First-principles data

DFT-PBEsol predicts that the (10-11) surface of PdCu2Sn4 (R-3m) (11.0 Å film) has a surface energy of 0.80 J m⁻².

rSCAN gives the monoclinic NaAsS2(001) surface (C2/c) (film thickness 8.2 Å) (remark: doubtful: it includes the strain energy of another functional's geometry) a surface energy of 0.15 J m⁻².

DFT (LDA) predicts that the (001) facet of orthorhombic iridium boride (IrB) (Pnma) (film thickness 8.1 Å) (remark: doubtful: it includes the strain energy of another functional's geometry) has a surface energy of 2.99 J m⁻².

DFT-r2SCAN gives the (11-20) surface of CaTiSb2 (R3m) (6.0 Å film) a surface energy of 0.78 J m⁻².

DFT-PBEsol predicts that the L12 VIr3(311) surface (film thickness 5.7 Å) has a surface energy of 3.63 J m⁻².

WC gives the double perovskite Ca2CrSbO6(010) surface (film thickness 8.3 Å) (remark: doubtful: it includes the strain energy of another functional's geometry) a surface energy of 0.96 J m⁻².

r2SCAN+SOC predicts that the (001) facet of monoclinic lanthanum rhodium germanide (LaRhGe) (C2/m) (film thickness 5.2 Å) (remark: doubtful: it includes the strain energy of another functional's geometry) has a surface energy of 0.84 J m⁻².

DFT-r2SCAN gives the (101) facet of tetragonal silver aluminum selenide (AgAlSe2) (P4_2/m) (film thickness 12.9 Å) a surface energy of 0.37 J m⁻².

DFT (LDA) predicts that the (110) facet of monoclinic nickel bismuth telluride (Ni3Bi2Te2) (C2/m) (film thickness 11.3 Å) (remark: doubtful: it includes the strain energy of another functional's geometry) has a surface energy of 0.76 J m⁻².

AM05 predicts that the (001) surface of BaPtGa (P213) (3.4 Å film) (remark: doubtful: it includes the strain energy of another functional's geometry) has a surface energy of 0.94 J m⁻².

DFT-r2SCAN gives the trigonal ordered Ge0.5Si2.5C(11-20) surface (P3m1) (film thickness 8.4 Å) a surface energy of 0.60 J m⁻².

DFT (LDA) predicts that the (311) facet of cubic CrRh3 intermetallic (Pm-3m) (film thickness 6.8 Å) (remark: doubtful: it includes the strain energy of another functional's geometry) has a surface energy of 3.18 J m⁻².

DFT-PBEsol gives the (100) facet of tetragonal Ni2CuAl intermetallic (I-4m2) (film thickness 3.6 Å) a surface energy of 2.19 J m⁻².

vdW-DF-C09 gives the (100) facet of tetragonal CoPt2Cu intermetallic (I4/mmm) (film thickness 3.8 Å) (remark: doubtful: it includes the strain energy of another functional's geometry) a surface energy of 2.68 J m⁻².

DFT-PBEsol predicts that the (110) surface of TiTaMo3 (Fmm2) (10.4 Å film) has a surface energy of 3.04 J m⁻².

DFT-PBEsol gives the (101) facet of tetragonal RuAl2 intermetallic (I4/mmm) (film thickness 11.7 Å) a surface energy of 2.48 J m⁻².